DFT results

Compound & Theory & r(C···H) of the scissile bond in the transition structure [Å] & dTS(H-O), forming bond [Å] & Rigid-slab imaginary frequency at the first-order saddle point, given as a positive number [1/cm] & Bader charge on the adsorbate in the transition state (net) [e] & E_ZPE(TS) − E_ZPE(IS) [eV] \\
\hline
conversion of adsorbed CHCHCHCHC and adsorbed oxygen into adsorbed CCHCHCHC and adsorbed OH on Ru(10-15) & rev-vdW-DF2 & 1.25 & 1.39 & 1020 & -1.76 & -0.04 \\